Computed values

Ca1 O12 V4 Zn3 in P-1
functional: r2SCAN+U
formation energy from the elements: -2.32 eV/atom

La6 Sc1 Y1 in P4/mmm
functional: r2SCAN
formation energy from the elements: 0.03 eV/atom

Ba5 Co4 Mn1 O14 in P21
functional: r2SCAN+U
formation energy from the elements: -2.11 eV/atom

Bi1 K2 Pu1 S4 in P2/m
functional: r2SCAN+rVV10
formation energy from the elements: -1.47 eV/atom